At the r2SCANh level, Zr3GeO7 [C2/c] shows a volume of 12.6 Å³/atom. According to HSE, RhPdAuIn2 [Cmmm] has a calculated band gap of 0.00 eV. At the r²SCAN level, the (211) surface of TiW2MnFe5Al3 [I-4m2] (no spin) (remark: may be polar) shows a surface energy of 3.73 J/m2. According to B3LYP, Ba4WO7 [P21] has a calculated band gap of 4.52 eV.